- Pd9HfMg2 [P4/mmm, #123]: r²SCAN 5d-projected local density of states at the Fermi level per eV per hafnium atom 0.53, 4d-projected local density of states at the Fermi level per eV per palladium atom 0.82